Calculations on tungsten niobium carbide (W2Nb3C5) in P-6m2, #187 (fixed W2Mo3C5 cell) with GGA-PBEsol yield a ρ_ab (phonon-limited, 300 K) of 18.89 micro-ohm cm, a ρ_ph(300 K) along c of 65.31 micro-ohm cm, an EPC constant λ of 0.555 and an electron mean free path λ (300 K) of 4.419 nm.